Task: estimate the ωB97M-V/SMD//B3LYP-D4 result for Si–O bond cleavage in Si(OSiH$_{3}$)(OH)$_{2}$-OSiH$_{3}$ (a cluster model of SiO$_{2}$) by F⁻ in aqueous solution (1 extra explicit H2O, 1 M etchant, associative mechanism) (remark: this method missed its lab check; with so few waters the barrier may be far off).
Answer: gas-phase electronic component of the free-energy barrier at 25 °C 3.8 kJ mol⁻¹, ΔΔG‡_solv (continuum model, 25 °C) 30.9 kJ mol⁻¹, contribution of the zero-point energy change to the free energy of activation at 25 °C 2.5 kJ mol⁻¹, thermal enthalpy contribution to the Gibbs free energy of activation at 25 °C -3.6 kJ mol⁻¹ and -TΔS term in the Gibbs free energy barrier at 25 °C 12.2 kJ mol⁻¹

Task: estimate the ωB97M-V/SMD//B3LYP-D4 result for Si-Ge bond breaking by H2O, with assistance from H$_{3}$PO$_{4}$, in the water-solvated Si(GeH$_{3}$)$_{2}$(OH)-GeH$_{3}$ cluster model of SiGe (adduct-free direct pathway, 1 M etchant, 3 added explicit waters) (remark: this method missed its lab check; ωB97M-V's barriers for Ge and SiGe are far above those from measured etch rates).
Answer: gas-phase electronic component of the free-energy barrier at 25 °C 27.1 kJ mol⁻¹, ΔΔG‡_solv (continuum model, 25 °C) 6.1 kJ mol⁻¹, contribution of the zero-point energy change to the free energy of activation at 25 °C 1.5 kJ mol⁻¹, thermal enthalpy contribution to the Gibbs free energy of activation at 25 °C -3.5 kJ mol⁻¹ and -TΔS term in the Gibbs free energy barrier at 25 °C 65.3 kJ mol⁻¹

Task: estimate the ωB97M-V/SMD//B3LYP-D4 result for the Al(OH)$_{2}$(H$_{2}$O)-PH$_{2}$ + H$_{2}$O$_{2}$ reaction in water (Al–P bond oxidation, cluster model of AlP) (extra explicit H2O: 3, etchant: 1 mol/L, reaction type: multistep oxidation) (remark: this method missed its lab check; B3LYP-D4 and ωB97M-V disagree, so the saddle may be misplaced; probably too high, as this functional overestimates saddles with a long O-O bond; the metal has fewer neighbors than in many solids, so may react far more easily than its film; the metal may hold too few waters; ωB97M-V's barriers on metals are below measured ones).
Answer: gas-phase electronic component of the free-energy barrier at 25 °C 36.4 kJ mol⁻¹, ΔΔG‡_solv (continuum model, 25 °C) 41.0 kJ mol⁻¹, contribution of the zero-point energy change to the free energy of activation at 25 °C -3.2 kJ mol⁻¹, thermal enthalpy contribution to the Gibbs free energy of activation at 25 °C -3.3 kJ mol⁻¹ and -TΔS term in the Gibbs free energy barrier at 25 °C 6.5 kJ mol⁻¹

Task: estimate the ωB97M-V/SMD//B3LYP-D4 result for OH⁻-induced splitting of Zr(OH)$_{3}$-OZr(OH)$_{3}$ (ZrO$_{2}$ model cluster) at its Zr–O bond under aqueous conditions (hydrolysis reaction, 3 additional explicit waters, etchant concentration 1 mol/L) (remark: this method missed its lab check; the metal has fewer neighbors than in many solids, so may react far more easily than its film; the metal may hold too few waters; ωB97M-V's barriers on metals are below measured ones; forms with a further bridge, which can be much lower, were left out).
Answer: gas-phase electronic component of the free-energy barrier at 25 °C 20.9 kJ mol⁻¹, ΔΔG‡_solv (continuum model, 25 °C) 20.1 kJ mol⁻¹, thermal enthalpy contribution to the Gibbs free energy of activation at 25 °C -3.4 kJ mol⁻¹ and -TΔS term in the Gibbs free energy barrier at 25 °C 6.7 kJ mol⁻¹

Task: estimate the ωB97M-V/SMD//B3LYP-D4 result for Si–Si bond oxidation in SiH$_{2}$(SiH$_{3}$)-SiH$_{3}$ (Si cluster model) by aqueous HO$_{2}$⁻ (1 additional explicit water molecule(s), etchant 1 mol/L, stepwise oxidation) (remark: this method missed its lab check; with so few waters the barrier may be far off).
Answer: gas-phase electronic component of the free-energy barrier at 25 °C -132.0 kJ mol⁻¹, ΔΔG‡_solv (continuum model, 25 °C) 121.7 kJ mol⁻¹, contribution of the zero-point energy change to the free energy of activation at 25 °C 2.4 kJ mol⁻¹, thermal enthalpy contribution to the Gibbs free energy of activation at 25 °C 1.5 kJ mol⁻¹ and -TΔS term in the Gibbs free energy barrier at 25 °C 43.0 kJ mol⁻¹

Q: What does ωB97M-V/SMD//B3LYP-D4 give for the aqueous cleavage of the Si-Si bond of SiH3-SiH3 (a cluster model of silicon) by water (1 further explicit water, in pure water, direct path with no adduct) (remark: this method missed its lab check)?
A: The gas-phase electronic component of the free-energy barrier at 25 °C is 170.1 kJ mol⁻¹, the ΔΔG‡_solv (continuum model, 25 °C) is -47.2 kJ mol⁻¹, the contribution of the zero-point energy change to the free energy of activation at 25 °C is 0.0 kJ mol⁻¹, the thermal enthalpy contribution to the Gibbs free energy of activation at 25 °C is -1.9 kJ mol⁻¹ and the -TΔS term in the Gibbs free energy barrier at 25 °C is 33.2 kJ mol⁻¹.

Q: What does ωB97M-V/SMD//B3LYP-D4 give for aqueous scission of the Si-Si bond in SiHF-Si by water, assisted by NH$_{3}$, on the edge of a 10-atom silicon cage terminated with H, a cluster model of Si (100) (microsolvated by 3 extra waters, 1 mol/L etchant, associative route) (remark: this method missed its lab check)?
A: The gas-phase electronic component of the free-energy barrier at 25 °C is -25.4 kJ mol⁻¹, the ΔΔG‡_solv (continuum model, 25 °C) is -8.6 kJ mol⁻¹, the contribution of the zero-point energy change to the free energy of activation at 25 °C is 2.7 kJ mol⁻¹, the thermal enthalpy contribution to the Gibbs free energy of activation at 25 °C is -1.0 kJ mol⁻¹ and the -TΔS term in the Gibbs free energy barrier at 25 °C is 58.9 kJ mol⁻¹.

Task: estimate the ωB97M-V/SMD//B3LYP-D4 result for W-O bond breaking by HF(aq) in WO$_{3}$ modeled as a WO$_{2}$(OH)-OWO$_{2}$OH cluster (microsolvated by 4 extra waters, 1 mol/L etchant, metal binds the entering ligand first) (remark: this method missed its lab check; the metal has fewer neighbors than in many solids, so may react far more easily than its film; the metal may hold too few waters; ωB97M-V's barriers on metals are below measured ones; forms with a further bridge, which can be much lower, were left out).
Answer: gas-phase electronic component of the free-energy barrier at 25 °C -9.2 kJ mol⁻¹, ΔΔG‡_solv (continuum model, 25 °C) 73.2 kJ mol⁻¹, contribution of the zero-point energy change to the free energy of activation at 25 °C -7.5 kJ mol⁻¹, thermal enthalpy contribution to the Gibbs free energy of activation at 25 °C -1.6 kJ mol⁻¹ and -TΔS term in the Gibbs free energy barrier at 25 °C 1.6 kJ mol⁻¹